formula	space group	theory	result
SrZnIn2	No. 63	r²SCAN	3d orbital population per Zn atom (occupied states) 10; centroid of the occupied Zn 3d PDOS (E_F = 0) -7.49 eV; 5s orbital population per In atom (occupied states) 1.3; centroid of the occupied In 5s PDOS (E_F = 0) -5.54 eV; 5p orbital population per In atom (occupied states) 2.7; centroid of the occupied In 5p PDOS (E_F = 0) -2.29 eV
Ho2CdGe2	No. 127	r²SCAN	imaginary dielectric function ε_2 (interband only) at 0.5 eV 24; imaginary dielectric function ε_2 (interband only) at 0.75 eV 20; imaginary dielectric function ε_2 (interband only) at 1 eV 19; imaginary dielectric function ε_2 (interband only) at 1.25 eV 19; imaginary dielectric function ε_2 (interband only) at 1.5 eV 20; imaginary dielectric function ε_2 (interband only) at 2 eV 19
LiCe5Te8	C2	r2SCAN+rVV10	average Bader volume per Li atom 4.7 Å³; average Bader volume per Ce atom 22.2 Å³; average Bader volume per Te atom 40.1 Å³
Ta4NbW	No. 123	r²SCAN	calculated electronic band gap E_g with SOC included 0.00 eV